First-principles data

BiSbTe5 in Cm, -3% uniaxial strain along [010], other dimensions held / evGW0@r2SCAN / theoretical energy gap: 0.7 eV